DFT results

According to DFT (PBEsol), the band of the Si-O stretch of OH bonded to Si (mixed with the bend of OH bonded to Si; motion of the slab's own bonds; the higher in wavenumber of 2 such; one mode per cell) at the reacting site before the step O-H* + Si(nPr)(OMe)3 → O-Si(OMe)3* + C3H8 on amorphous SiO2 with a surface OH density of 4.1 nm⁻² (1.5 nm² cell) (remark: one small patch, and a learned potential made the glass) has a mean length of the stretching bonds of 1.602 Å.
At the rev-vdW-DF2 level, the band of the Si-C stretch of CH bonded to two C and Si (mixed with the motion of the slab's own bonds; one mode per cell) at the reacting site after the step Si-H* + CoCp2 → Si-C5H5* + CoH(C5H5) on dimerized Si(100) slab (2×1 reconstruction, one terminal H per dimer atom) (1.2 nm² cell) (remark: the product may have lower forms) shows a mean length of the stretching bonds of 1.942 Å.
At the rev-vdW-DF2 level, the band of the symmetric C-H stretch of CH3 bonded to C (one mode per cell) at the reacting site after the step Pt(MeCp)Me3 → Pt(MeCp)Me2* + Me* on (2×2)-O/Ru(0001), 0.25 ML in hcp hollow sites (1.0 nm² cell) (remark: the product may have lower forms) shows a mean length of the stretching bonds of 1.103 Å.
At the r2SCAN+rVV10 level, the band of the S-H stretch of SH bonded to Ge (mixed with the S-H stretch of weakly hydrogen-bonded SH bonded to Ge; 2 modes per cell) at the reacting site before the step S-H* + Hf(NMe2)4 → S-Hf(NMe2)3* + HNMe2 on SH/H-terminated Ge(100)-(2×1) (one of each per dimer, all SH on the same side of the dimer row) (1.3 nm² cell) shows a mean length of the stretching bonds of 1.346 Å, a Cartesian force constant between the bond's two atoms (along the bond) of 24.7 eV/Å² and a share of the named motion in the band of 75 %.
According to DFT (PBEsol), the band of the antisymmetric C-H stretch of CH3 bonded to C (6 modes per cell) at the reacting site after the step SiH3(NiPr2) → SiH3* + NiPr2* on pristine Mo(110) (1.1 nm² cell) (remark: the product may have lower forms) has a mean length of the stretching bonds of 1.103 Å.
At the DFT (PBEsol) level, the band of the N-H stretch of hydrogen-bonded NH bonded to two Si (one mode per cell) at the reacting site after the step Ru(dmbd)(CO)3 → Ru(dmbd)(CO)2* + CO (dmbd = 2,3-dimethylbutadiene) on (0001)-oriented β-Si3N4 with 6.0 NH2 and 6.0 NH surface species per nm² (1.5 nm² cell) (remark: the product may have lower forms) shows a mean length of the stretching bonds of 1.025 Å.
At the rev-vdW-DF2 level, the band of the antisymmetric Ti-O stretch of OH bonded to three Ti (mixed with the antisymmetric Ti-O stretch of O bonded to Mo and three Ti; 5 modes per cell) at the reacting site after the step O-H* + MoO2Cl2 → O-MoO2Cl* + HCl on TiN(111) with a full next-N-site layer of O, one in three of them bearing H (0.9 nm² cell) (remark: an idealized termination; the product may have lower forms) shows a mean length of the stretching bonds of 2.116 Å.
According to rev-vdW-DF2, the band of the Al-O stretch of OH bonded to two Al (mixed with the bend of OH bonded to two Al; one mode per cell) at the reacting site after the step O-H* + (O)2HfCl2* → (O)3HfCl* + HCl (earlier: HfCl4 binds at O-H and loses Cl as HCl, then the grafted group loses Cl as HCl to another O-H) on hydroxylated α-Al2O3(0001), with 15.3 bridging OH per nm² (1.4 nm² cell) (remark: the product may have lower forms) has a mean length of the stretching bonds of 1.841 Å.
According to DFT (PBEsol), the band of the antisymmetric Mo-O stretch of O bonded to Mo (one mode per cell) at the reacting site before the step O-H* + O-MoO2Cl* → (O)2MoO2* + HCl (earlier: MoO2Cl2 binds at O-H and loses Cl as HCl) on amorphous InGaZnO4 with 6.9 OH per nm² (1.2 nm² cell) (remark: one small patch, and a learned potential made the glass) has a mean length of the stretching bonds of 1.715 Å.
According to rev-vdW-DF2, the band of the Al-O stretch of OH bonded to Al and Mo (one mode per cell) at the reacting site after the step O-H* + MoO2Cl2 → O-MoO2Cl* + HCl on AlN(10-10) passivated with one OH group on every outermost Al and one H atom on every outermost N (0.9 nm² cell) (remark: the product may have lower forms) has a mean length of the stretching bonds of 1.765 Å.
According to DFT (PBEsol), the band of the antisymmetric Si-C stretch of CH3 bonded to Si (mixed with the rock of CH3 bonded to Si; one mode per cell) at the reacting site after the step SiMe3(NMe2) → SiMe3* + NMe2* on bare (110) facet of InAs (1.6 nm² cell) (remark: the product may have lower forms) has a mean length of the stretching bonds of 1.874 Å.
According to DFT (PBEsol), the band of the antisymmetric La-O stretch of O bonded to Hf and three La (one mode per cell) at the reacting site after the step HfCl4 → HfCl3* + Cl* on bare hexagonal La2O3(0001) (1.2 nm² cell) (remark: other bonds also changed, which the equation doesn't show; the product may have lower forms) has a mean length of the stretching bonds of 2.441 Å.
At the r2SCAN+rVV10 level, the band of the C-C stretch of CH bonded to two C and Ru (mixed with the bend of CH bonded to two C and Ru; 3 modes per cell) at the reacting site after the step O-H* + Ru(EtCp)(dmpd) → O-Ru(EtCp)* + Hdmpd (dmpd = 2,4-dimethylpentadienyl) on hydroxylated monoclinic HfO2(-111), with 2.3 terminal OH and 2.3 bridging OH per nm² (1.3 nm² cell) (remark: the product may have lower forms) shows a mean length of the stretching bonds of 1.435 Å, a Cartesian force constant between the bond's two atoms (along the bond) of 27.2 eV/Å² and a share of the named motion in the band of 45 %.
At the r2SCAN+rVV10 level, the band of the symmetric Mo-O stretch of O bonded to Mo (one mode per cell) at the reacting site after the step O-H* + MoO2Cl2 → O-MoO2Cl* + HCl on GaAs(110) passivated with one OH group on every outermost Ga and one H atom on every outermost As (1.4 nm² cell) (remark: the product may have lower forms) shows a mean length of the stretching bonds of 1.704 Å and a Cartesian force constant between the bond's two atoms (along the bond) of 45.6 eV/Å².
At the rev-vdW-DF2 level, the band of the C-C stretch of C bonded to three C and Ru (mixed with the antisymmetric deformation of CH3 bonded to C; one mode per cell) at the reacting site after the step Ru(dmbd)(CO)3 → Ru(dmbd)(CO)2* + CO* (dmbd = 2,3-dimethylbutadiene) on pristine W(110) (1.1 nm² cell) (remark: the product may have lower forms) shows a mean length of the stretching bonds of 1.440 Å.